Simulation summary

Within r²SCAN, trigonal stannic oxide (No. 154) is found to have a density of 4.987 g/cm³, a mean distance to the closest neighbouring atom of 1.946 Å, a lattice parameter a of 5.275 Å, a lattice constant c of 6.247 Å and a shortest distance between tin and a neighbouring atom of 1.946 Å. When SnO2 (cassiterite (rutile type), P42/mnm) is measured, the density is 6.8 g/cm³.
Within SevenNet-l3i5 (machine-learned potential), monoclinic cadmium metastannate (No. 8) is found to have an atomic volume of 13 A^3/atom.